Computed values

MnPt6Sc5 (space group Immm) by DFT-r2SCAN => states at the Fermi level per eV per atom of its element (Sc 3d) 0.48, states at the Fermi level per eV per atom of its element (Mn 3d) 0.18, states at the Fermi level per eV per atom of its element (Pt 5d) 0.22
AgLa2PtZn (space group P2_1/m) by DFT-r2SCAN => states at the Fermi level per eV per atom of its element (La 5d) 1.14, states at the Fermi level per eV per atom of its element (La 4f) 0.12, states at the Fermi level per eV per atom of its element (Pt 5d) 0.12, states at the Fermi level per eV per atom of its element (Ag 4d) 0.044, states at the Fermi level per eV per atom of its element (Zn 3d) 0.007
Pd5Se2Te8 (space group Cm) by r2SCAN+rVV10 => states at the Fermi level per eV per atom of its element (Pd 4d) 0.30, states at the Fermi level per eV per atom of its element (Te 5s) 0.032, states at the Fermi level per eV per atom of its element (Te 5p) 0.45, states at the Fermi level per eV per atom of its element (Se 4p) 0.43
CrRu3 (space group P6_3/mmc) by DFT-r2SCAN => states at the Fermi level per eV per atom of its element (Cr 3d) 0.77, states at the Fermi level per eV per atom of its element (Ru 4d) 0.65
W3P (space group I-42m) by DFT-r2SCAN => states at the Fermi level per eV per atom of its element (W 5d) 0.68, states at the Fermi level per eV per atom of its element (P 3p) 0.074
Sr3Mn2AlO9 (space group P-3m1) by r2SCAN+U => states at the Fermi level per eV per atom of its element (Sr 4d) 0.026, states at the Fermi level per eV per atom of its element (Mn 3d) 0.013, states at the Fermi level per eV per atom of its element (Al 3p) 0.004, states at the Fermi level per eV per atom of its element (O 2p) 0.46
Ba2Si3SnZn4 (space group P-4m2) by DFT-r2SCAN => states at the Fermi level per eV per atom of its element (Ba 5d) 0.096, states at the Fermi level per eV per atom of its element (Zn 3d) 0.007, states at the Fermi level per eV per atom of its element (Sn 5s) 0.041, states at the Fermi level per eV per atom of its element (Sn 5p) 0.30, states at the Fermi level per eV per atom of its element (Si 3p) 0.22
CoRh6V3 (space group P2_1/m) by DFT-r2SCAN => states at the Fermi level per eV per atom of its element (V 3d) 0.91, states at the Fermi level per eV per atom of its element (Co 3d) 0.88, states at the Fermi level per eV per atom of its element (Rh 4d) 0.55